Calculated properties

With LDA, we obtain for MgPb3S4 in R-3m (remark: doubtful: it includes the strain energy of another functional's geometry) an E_form of -0.90 eV atom⁻¹.

Calculations on La4Y4SnGe3O2 in Amm2, #38 with PBEsol yield an E_form of -1.48 eV atom⁻¹.

With r2SCAN, we obtain for the (001) facet of Zr8Au in I4/mmm, #139 (6.3 Å slab) a WF of 3.71 eV.

Calculations on the Zn(Hg) defect in CdHg2S3 in C2, #5 (site fraction 1/8) with HSE06+D3(BJ) (remark: doubtful: it includes the strain energy of another functional's geometry) yield a substitutional energy of -0.77 eV.

Calculations on a neutral Sb vacancy (site 1 of 2) in Sn2Sb2Te5 in Cm (36-atom cell) with PBEsol yield a mean outward displacement of first-shell atoms from the defect site of 0.036 Å and a maximum host-atom displacement of 0.569 Å.

With r²SCAN+D3(BJ), we obtain for Ti5VRh6 in Immm, #71 a DOS near EF (about ±0.4 eV) of 0.687 states/eV per atom.

Calculations on HfTiVSi2Ge in Pmmn, #59 with PET-OMat-S (machine-learned potential) (remark: doubtful: the cell and its end members may not have kept one structure) yield a mixing enthalpy with respect to Cmmm Ti2VSi2Ge and Cmmm Hf2VSi2Ge of 9.865 meV/atom.

With r2SCAN, we obtain for a (11-20)-oriented slab of CaGe2 (calcium digermanide) (approximately 10 Å thick, with Ba on the outermost Ca sites) a DOS near EF (about ±0.2 eV) of 0.421 states/eV per atom.

With PBEsol, we obtain for In substituting for Sn in Mg8SiSn3 in Pm-3m (1 in 6) a substitutional energy of 0.68 eV.

Calculations on ZnCd3SSe2Te in Amm2, #38 with PBEsol yield a crystallographic density Dx of 5.537 g/cc, an average distance from each atom to its closest neighbor of 2.549 Å, a lattice parameter a of 4.212 Å, a unit-cell parameter b of 8.523 Å, a lattice constant c of 12.03 Å and an average distance d_avg from Cd to the 4 nearest atoms of 2.647 Å.

With r²SCAN+rVV10, we obtain for Sr2Ni2SbAsN in P1, #1 a calculated electronic band gap of 0.00 eV.

With rMS-RPBEl, we obtain for the (110) facet of CaLaPdAu in F-43m, #216 (12.7 Å slab) (remark: doubtful: it includes the strain energy of another functional's geometry) a γ_surf of 0.71 J/m^2.

With HSE06, we obtain for the Zr(V) defect in VW in Pm-3m, #221 (site fraction 1/16) a substitutional energy of 1.85 eV.

Calculations on Li12As2BiP in Imm2 with HSE06 (remark: doubtful: it includes the strain energy of another functional's geometry) yield a mixing enthalpy with respect to P-6m2 Li6AsBi and P-6m2 Li6AsP of 5.193 meV/atom.

With PBEsol+SOC, we obtain for the Nb(In) defect in delafossite copper indium oxide (site fraction 1/7) (remark: doubtful: the moment doesn't fit the electron count, so bands are partly filled on this k-mesh) a total spin magnetic moment of the cell of 0.882 μB, a maximum local spin moment of 0.621 μB and a maximum on-site orbital magnetic moment (absolute value) of 0.037 μB.

With rev-vdW-DF2, we obtain for the (100) surface of CoPtNi2 in I-4m2 (9.0 Å film) (remark: doubtful: it includes the strain energy of another functional's geometry) a γ_surf of 2.56 J/m^2.

With PET-MAD-S 1.6 (machine-learned potential), we obtain for the (110) facet of LiI (lithium iodide) in Fm-3m, #225 (4.2 Å slab) a γ_surf of 0.16 J/m^2.

With r2SCAN, we obtain for the neutral Xe(i) defect in CaFeSbO5 in C2/c, #15 (32-atom simulation cell, with respect to the elemental phases) a formation energy of 5.40 eV.

Calculations on the (100) facet of CaFeCoC2 in I-4m2, #119 (5.1 Å slab) with LDA yield a DOS near EF (about ±0.2 eV) of 0.456 states/eV per atom.

With PET-OMAD-S (machine-learned potential), we obtain for the (100) facet of YNiGe3 in Cmmm, #65 (8.1 Å slab) a γ_surf of 1.21 J/m^2.

With HISS, we obtain for La3Ni3Ge2 in Cmcm, #63 a DOS near EF (about ±0.4 eV) of 0.480 states/eV per atom.

Calculations on the (100) facet of Rh3Ga in Pmmn, #59 (6.6 Å slab) with PBEsol yield a calculated electronic band gap of 0.00 eV.

With HSE06, we obtain for the (110) facet of IrCoGe2 in Fm-3m, #225 (4.2 Å slab) a DOS near EF (about ±0.2 eV) of 0.408 states/eV per atom, a spin polarisation near the Fermi level of -8.26 % and a maximum local spin moment of 1.914 μB.

With PBEsol+D3(BJ), we obtain for the (001) facet of RbAu2PSe4 in I222, #23 (13.1 Å slab) (remark: doubtful: it includes the strain energy of another functional's geometry) a γ_surf of 0.42 J/m^2.

With PBEsol, we obtain for the neutral Ti(Sc) defect in ScTi2Al4 in I4/mmm, #139 (28-atom simulation cell, with respect to the elemental phases) a formation energy of 0.69 eV.

With r²SCAN+D3(BJ), we obtain for the neutral Va(Mo) defect (next to 5 S and 1 Se) in Mo2Re2S7Se in Pm, #6 (24-atom simulation cell, with respect to the elemental phases) a formation energy of 4.41 eV.

Calculations on the Cd(In) defect in InB3P2As2 in Amm2, #38 (25% Cd doping) with TASK yield a DOS near EF (about ±0.4 eV) of 0.081 states/eV per atom.

Calculations on Ba2CaAg2S4 in C2/m with MACE-MPA-0 (machine-learned potential) (remark: without LO-TO splitting) yield an ω_max(Γ) of 247 1/cm.

Calculations on the (001) facet of MnSe2O5 in C2/c, #15 (10.2 Å slab) with LDA (remark: doubtful: it includes the strain energy of another functional's geometry) yield a γ_surf of 0.36 J/m^2.

Calculations on the (100) facet of Zr4RhGa in I422, #97 (16.6 Å slab) with HSE06 yield a calculated electronic band gap of 0.00 eV.

Calculations on the neutral Se(Te) defect (site 1 of 2) in Pb6SSe3Te2 in P4mm, #99 (24-atom simulation cell, with respect to the elemental phases) with PET-OMat-S (machine-learned potential) yield a formation energy of -0.34 eV.

With HSE03, we obtain for a (110)-oriented slab of MnBiO4 (thickness ≈ 8 Å, indices referred to the ordered cell) a calculated electronic band gap of 0.00 eV.